First-principles data

We ran DFT-r2SCAN on In2Ga4O9 in P-3c1 and found that its V/N is 11 Å3/atom.

When Zr5InSb2 in I4/mcm is calculated with r²SCAN+rVV10, the V/N is 22 Å3/atom.

We ran DFT-r2SCAN on Na3O(NO2) in Cmm2 and found that its V/N is 13 Å3/atom.

We ran r²SCAN+rVV10 on Ni2Hf2SeS3 in P3m1 and found that its V/N is 17 Å3/atom.